* F6NbZn [No. 148], F_i× center, 32-atom cell: DFT (r2SCAN) displacement d_max of the most displaced host atom 1.469 Å
* Mg2HgZnTe4 [P3m1]: HSEsol calculated electronic band gap 1.25 eV
* Mg2OS [No. 59], H_i× center, 32-atom cell, from the pure elements: DFT-PBEsol ΔEf 3.19 eV
* Ti4TaMo3C6 [P1]: PET-MAD-S 1.6 (machine-learned potential) bulk modulus K 188 GPa